DFT results

Calculations on trigonal BaVBiO6 [P312, trigonal] with PBEsol (remark: doubtful) yield an average ε_∞ of 5.952 and a mean long-wavelength refractive index of 2.440.
With r2SCAN, we obtain for tetragonal SrMgAg5 [I-4m2, tetragonal] (-0.75% uniaxial strain along [001]) a N(E) within ~0.2 eV of E_F of 0.366 states/eV per atom, a strain energy per atom of 0.320 meV per atom and a uniaxial stress (tension positive) of -0.703 GPa.
With BEEF-vdW, we obtain for monoclinic Sc2BN3 [C2/m, monoclinic] a formation enthalpy of -0.97 eV/atom.
Calculations on LuNi2Si2 [I4/mmm] (-2% uniaxial strain along [100]) with PBEsol (remark: without LO-TO splitting) yield a highest-frequency Γ mode without LO–TO splitting of 438 1/cm.